First-principles data

formula & case & theory & remark & result \\
\hline
gaseous SnCl3(OPh) & name: trichloro(phenoxo)tin & ωB97M-V//ωB97X-D3(BJ) & - & Cl 3p share of the extra electron's orbital in the relaxed anion 43 %; Sn 5s share of the extra electron's orbital in the relaxed anion 33 %; Sn 5p share of the extra electron's orbital in the relaxed anion 14 %; root-mean-square radius of the extra electron's orbital in the relaxed anion 2.3 Å \\
an isolated pair of neutral Al and Sn atoms & lowest electronic state found, spin-unrestricted & scalar-relativistic r²SCAN & the basis may hold a barely bound electron too tightly & net number of unpaired spins (0.4 Å apart) 1 \\
amorphous Si$_{3}$N$_{4}$ surface with 4.3 NH$_{2}$ nm⁻² and 4.3 NH nm⁻² & reaction N-H* + Si(nPr)(OMe)3 → N-Si(nPr)(OMe)2* + MeOH (Si(nPr)(OMe)3 = trimethoxy(propyl)silane), surface cell area 1.16 nm² & optB88-vdW//r²SCAN+rVV10 & not checked against measurements; its edge-sharing tetrahedra may be unusually reactive; one patch of a glass that a learned potential made; the slab has a lower form & reaction energy (from the separated reactants to the adsorbed products) -0.83 eV; reaction energy (from the separated reactants to the separated products) -0.25 eV; desorption energy of the gaseous product 0.59 eV \\
Mo(CH$_{2}$CHCHCH$_{2}$)$_{3}$* → Mo(CH$_{2}$CHCHCH$_{2}$)$_{2}$(CH$_{2}$CHCHCH)* + H* on Mo(110) & - & r²SCAN+rVV10//rev-vdW-DF2 & this method puts whole depositions too far uphill & reaction energy (each species adsorbed separately) -1.37 eV \\